Simulation summary

## CuNbSe3 [C2/m, #12]
DFT (PBEsol) results
density of states within about 0.4 eV of the Fermi level: 0.339 states/eV per atom

## GaCu2Ag [P4/mmm, #123]
PET-OMat-S (machine-learned potential) results
elastic constant C44: 64.88 GPa
Poisson's ratio (Hill average): 0.384
longitudinal speed of sound in a polycrystal: 4.031 km/s
transverse speed of sound in a polycrystal: 1.749 km/s
elastic Debye temperature: 242.7 K

## BaTiBi2 [Cmcm, #63]
DFT (PBEsol) results
volume: 32 Å³/atom

## LiLuNiSi [F-43m, #216]
r2SCAN meta-GGA results
calculated smallest direct gap: 1.141 eV

## InGa3Sb2As2 [P3m1, #156]
PBEsol+D3(BJ) results
remark: doubtful: it includes the strain energy of another functional's geometry
formation energy: -0.1 eV/atom

## AgAlS2 [P42/m]
r2SCAN+D3(BJ) results
formation energy: -0.8 eV/atom

## B6P [R-3m]
PBEsol+D3(BJ) results
volume: 9 Å³/atom

## Hf2Zr2S5Se3 [Pm], +1.5% shear strain between [100] and [010]
DFT-LDA results
hole mass (harmonic mean over directions): 0.254 m_e

## NaZnF3 (sodium zinc fluoride) [R3c, #161]
r2SCAN meta-GGA results
remark: doubtful
hole mass (harmonic mean over directions): 1.639 m_e

## anti-CdI2-type dititanium oxide, -2% [1-100] uniaxial strain
GFN1-xTB (tight binding) results
density of states within about 0.2 eV of the Fermi level: 2.289 states/eV per atom
mean Fermi velocity: 0.786 10⁵ m/s
energy relative to the unstrained cell: 2.839 meV/atom
uniaxial stress, positive in tension: -3.772 GPa

## Ta2In2C [R-3m, #166]
PET-OMAD-S (machine-learned potential) results
volume: 17 Å³/atom

## Ga4B3As7 [R3]
DD-r2SCANH results
calculated smallest direct gap: 2.518 eV

## InGa2BP4 [Amm2]
DFT (PBEsol) results
volume: 19 Å³/atom

## Rh3Pd [Imm2, #44], in the Co3Pd lattice
WC results
density of states within about 0.2 eV of the Fermi level: 1.438 states/eV per atom
mean Fermi velocity: 3.230 10⁵ m/s

## Na2PtS2 [Immm, #71], +1.6% strain along [010], no Poisson relaxation
HSE06 hybrid DFT results
remark: doubtful
electron effective mass: 0.41 m_e

## VMoMnGe [F-43m, #216]
SOGGA results
remark: not the ground state; without LO-TO splitting
highest zone-center phonon: 260 cm-1